Q: What does r2SCAN+rVV10 give for Hg<sub>4</sub>H<sub>2</sub>ClF<sub>2</sub> (#2)?
A: The spectral width of the transparent region above the lowest plasmon frequency is 0.95 eV, the hyperbolic bandwidth is 3.92 eV, the CIE 1976 a,b chroma is 2, the lightness in CIE L*a*b* colour space is 72, the color coordinate a* is 0.00 and the color coordinate b* is -2.

Q: What does DFT (r2SCAN) give for half-Heusler SnCuMg?
A: The spectral width of the transparent region above the lowest plasmon frequency is 0.02 eV, the hyperbolic bandwidth is 0.00 eV, the CIE 1976 a,b chroma is 38, the lightness in CIE L*a*b* colour space is 55, the color coordinate a* is 22 and the color coordinate b* is -31.

Q: What does DFT (r2SCAN) give for TaTe4 (P4/mcc)?
A: The spectral width of the transparent region above the lowest plasmon frequency is 0.09 eV, the hyperbolic bandwidth is 0.09 eV, the CIE 1976 a,b chroma is 1, the lightness in CIE L*a*b* colour space is 72, the color coordinate a* is -1 and the color coordinate b* is 0.00.

Task: estimate the DFT (r2SCAN) result for purple plague (AuAl2) (Fm-3m).
Answer: spectral width of the transparent region above the lowest plasmon frequency 0.00 eV, hyperbolic bandwidth 0.00 eV and plasma energy (minimum over polarisation directions) 7.72 eV

Q: What does DFT (r2SCAN) give for cubic NbSrO<sub>3</sub>?
A: The spectral width of the transparent region above the lowest plasmon frequency is 0.51 eV, the hyperbolic bandwidth is 0.00 eV, the CIE 1976 a,b chroma is 86, the lightness in CIE L*a*b* colour space is 67, the color coordinate a* is 47 and the color coordinate b* is 72.

Q: What does DFT (r2SCAN) give for Zn<sub>2</sub>Na<sub>2</sub>KSb<sub>4</sub> (#129)?
A: The spectral width of the transparent region above the lowest plasmon frequency is 0.00 eV, the hyperbolic bandwidth is 0.90 eV, the CIE 1976 a,b chroma is 16, the lightness in CIE L*a*b* colour space is 59, the color coordinate a* is 4 and the color coordinate b* is -16.

Q: What does DFT (r2SCAN) give for PtSrAs (#187)?
A: The spectral width of the transparent region above the lowest plasmon frequency is 0.00 eV, the hyperbolic bandwidth is 0.62 eV, the CIE 1976 a,b chroma is 20, the lightness in CIE L*a*b* colour space is 76, the color coordinate a* is 1 and the color coordinate b* is 20.

Q: What does DFT (r2SCAN) give for Ca<sub>2</sub>N (#166)?
A: The spectral width of the transparent region above the lowest plasmon frequency is 0.47 eV, the hyperbolic bandwidth is 1.04 eV, the CIE 1976 a,b chroma is 3, the lightness in CIE L*a*b* colour space is 51, the color coordinate a* is -3 and the color coordinate b* is -2.

Q: What does r2SCAN+rVV10 give for VAg<sub>2</sub>O<sub>4</sub> (#121)?
A: The spectral width of the transparent region above the lowest plasmon frequency is 0.21 eV, the hyperbolic bandwidth is 0.05 eV, the CIE 1976 a,b chroma is 13, the lightness in CIE L*a*b* colour space is 49, the color coordinate a* is 1 and the color coordinate b* is -13.

Task: estimate the DFT (r2SCAN) result for Al<sub>2</sub>Ba<sub>3</sub>Ge<sub>2</sub> (#71).
Answer: spectral width of the transparent region above the lowest plasmon frequency 0.00 eV, hyperbolic bandwidth 0.26 eV, CIE 1976 a,b chroma 5, lightness in CIE L*a*b* colour space 70, color coordinate a* 2 and color coordinate b* -4

Task: estimate the r2SCAN+rVV10 result for PdMg<sub>2</sub>BaH<sub>8</sub> (#164).
Answer: spectral width of the transparent region above the lowest plasmon frequency 0.00 eV, hyperbolic bandwidth 0.88 eV, CIE 1976 a,b chroma 19, lightness in CIE L*a*b* colour space 61, color coordinate a* 2 and color coordinate b* 19

Task: estimate the r2SCAN+rVV10 result for Cs<sub>4</sub>Te<sub>2</sub>Cl<sub>3</sub> (#139).
Answer: spectral width of the transparent region above the lowest plasmon frequency 1.48 eV, hyperbolic bandwidth 2.38 eV, CIE 1976 a,b chroma 36, lightness in CIE L*a*b* colour space 81, color coordinate a* -10 and color coordinate b* 35